First-principles data

We ran DFT-HSE06 on GaAgMgBa in R3m, #160 (+2.4% uniaxial strain parallel to [0001]) and found that its computed E_gap is 0.00 eV.